| Compound | Symmetry | Case | Theory | Net magnetic moment [μB per atom] |
|---|---|---|---|---|
| CrTiCN | Cm | +1.2% shear strain between [001] and [010] | DFT-PBEsol | 0.00 |
| YCrO3 | Pnma | - | DFT-r2SCAN | 0.00 |